Simulation summary

- BaTeI (Immm, no. 71), (010)-oriented surface, 9.7 Å thick film: EV93 electron affinity 3.04 eV
- AuCa2O2Br (R-3m, no. 166), (11-20)-oriented surface, 7.5 Å thick film: WC electron affinity 1.41 eV
- CsGaBiH (P3m1), (11-20) surface, 11.3 Å film: DFT (r2SCAN) electron affinity 2.25 eV
- TiWO4 (I4_1md, no. 109), (110)-oriented surface, 4.7 Å thick film: HSE12 (remark: doubtful) electron affinity 4.88 eV
- GeSi2 (P2_1/m, no. 11), (100)-oriented surface, 11.0 Å slab, dangling bonds saturated with H: hybrid DFT (HSE06) electron affinity 3.47 eV
- Ga4BAs4Sb (R3m, no. 160), (11-20)-oriented surface, 7.9 Å thick film: hybrid DFT (HSE06) electron affinity 3.88 eV
- BiSnSbTe4 (P2/m, no. 10), ultrathin sheet, layer number N = 1: hybrid DFT (HSE06) electron affinity 4.17 eV
- HgCa2Br6 (C2/m, no. 12), ultrathin sheet, N = 4 layers: r²SCAN+D3(BJ)-ATM electron affinity 4.97 eV